With DFT (r2SCAN), we obtain for an O atom (bonded to 4 In; 3.72 Å from the defect) at interstitial H (charge -1; as a hydroxyl; nearest metals In at 2.7 Å, In at 2.7 Å, In at 3.0 Å, In at 3.3 Å and In at 3.5 Å) in amorphous In-Ga-Zn oxide (In:Ga:Zn = 3:1:1) (remark: not checked against measurements; a learned potential made the glass; it may ionize in a larger cell; metals trap two of the electrons, and in HSE06 such forms are almost never as stable as charge +1; without the cell's charged background, about 0.2 eV higher per unit of positive charge; with the core hole its sign may differ) a ΔE_B(O 1s, initial state) with respect to the pristine-film O average of 0.01 eV and an initial-state O 1s core-level shift (CLS) from the same atom's binding energy in the pristine structure of -0.03 eV.
With rev-vdW-DF2, we obtain for CH3CCCCH3 adspecies on the Al termination of RuAl(100) a net atoms-in-molecules (AIM) charge of the adsorbate of -1.59 e, an adsorption-induced work function change at a coverage of one adsorbate per 1.07 nm² of 0.18 eV and an upper end of the adsorbate's harmonic vibrational spectrum of 2977 1/cm.
With CCSD(T)//PBE0-D3(BJ), we obtain for the gas-phase reaction Y(MeCp)3 → Y(MeCp)2 + MeCp (remark: not checked against measurements; the program warned about an electronic state) a bond dissociation enthalpy at 298 K of 397.0 kJ/mol.
Calculations on BuPO3H2 adsorbed on α-cristobalite SiO2(101) with 2.4 OSiMe3 and 2.4 OH per nm² (coverage 0.61 per nm², intact) with r2SCAN+rVV10 (remark: not checked against measurements; distant slab atoms move, so it may depend on the cell's size; one of several forms of this termination) yield an adsorbate binding energy E_b (more negative = stronger binding) of -1.28 eV.